According to HISS, the (010) facet of Sn₆S₂SeTe₃ (C2/m) (12.9 Å thick layer) has a theoretical minimum direct energy gap of 1.242 eV.
According to r2SCAN+SOC, the (112̄0) facet of Pd₂AsTe (P6̄m2) (4.0 Å thick layer) has a work function φ of 4.74 eV.
According to GGA-PBEsol, the (112̄0) facet of Pt₃Ni₄ (R3m) (4.0 Å thick layer) has a net spin moment of 0.69 μ_B/atom.
According to TPSSh, Ir substituting for Cu in stannite Cu2HgSiTe4 (I-42m) (1 in 8) (remark: doubtful) has a total spin magnetic moment of the cell of 0.251 μ_B and a largest on-site spin moment of 0.143 μ_B.
According to HSE06+D3(BJ), Hf₃PtS₄Te₄ (P2/m) has a theoretical band gap Eg of 0.00 eV.
At the SevenNet-l3i5 (machine-learned potential) level, La₂Ir₅Ni₅ (Pmmm) shows a Hill-averaged shear modulus GH of 64.53 GPa, a polycrystalline Young's modulus (Hill) of 173.6 GPa and a Hill-averaged Poisson ratio of 0.345.
According to HSE, InCrGaF₆ (C2) has an a of 5.653 Å, a cell parameter along the b axis of 9.124 Å and a cell length c of 6.014 Å.
At the GAM level, Re substituting for Mn (next to 4 Co and 4 Mn) in inverse Heusler Mn2CoGa (F-43m) (1 in 16) shows a DOS near EF (about ±0.4 eV) of 0.760 states/eV per atom, a spin polarization P close to the Fermi level of -29.21 %, a total spin magnetic moment of the cell of 58.46 μ_B and a largest on-site spin moment of 3.441 μ_B.
According to HISS, the (001) facet of Ta₂Cr (I4/mmm) (9.7 Å thick layer) has a theoretical band gap Eg of 0.00 eV.
According to RS-DDH, ScAl₂B₃N₆ (Cm) has a theoretical maximum gap around the Fermi energy of 4.613 eV and a theoretical occupied-unoccupied gap of 4.613 eV.
According to mBEEF, the (110) facet of Ti₂Pd₂AlSb (I4̄2d) (4.3 Å thick layer) has a work function φ of 4.31 eV.
According to EAM (force field), the (110) facet of MoPtPdNi (P4mm) (7.7 Å thick layer) has a specific surface energy of 1.99 J/m^2.
At the DFT-LDA level, Cd substituting for Sc (site 3 of 4) in YSc4InN6 (P3m1) (1 in 12) (remark: doubtful: it includes the strain energy of another functional's geometry) shows a substitution energy E_sub of 6.29 eV.
At the HSE level, the (101̄0) facet of HfPdAs (P6̄2m) (11.5 Å thick layer) (remark: doubtful: it includes the strain energy of another functional's geometry) shows a specific surface energy of 1.60 J/m^2.
According to r²SCAN, Ca₅Ir₃S₁₂ (P6̄2m) has a theoretical band gap Eg of 0.00 eV.
At the r2SCAN+D3(BJ) level, a sheet of WSSe (Pnma) (1 layer) shows a mean nearest-neighbour distance of 2.443 Å, a vertical distance between the top and bottom atoms of 3.430 Å, an a of 3.235 Å and a cell parameter along the b axis of 5.590 Å.